First-principles data

Calculations on LiCd2GaS4 (space group I-4) with MACE-MPA-0 (machine-learned potential) yield a G_VRH of 20.96 GPa, a VRH Young's modulus of 54.73 GPa, an elastic constant C11 of 65.72 GPa, an elastic constant C12 of 40.28 GPa, an elastic constant C13 of 37.45 GPa and an elastic constant C33 of 60.87 GPa.
Calculations on beta-Mn-type Mo3Al2C (uniaxially strained by +1.6% along [111]) with r²SCAN (remark: doubtful: a reported test of magnetic order or of stability may not show what is said of it) yield a maximum first-shell bond length around aluminum of 2.972 Å.